Calculated properties

At the PBEsol level, Ni7Si4 [P-6m2] shows a cell volume per atom of 11 Å³ per atom.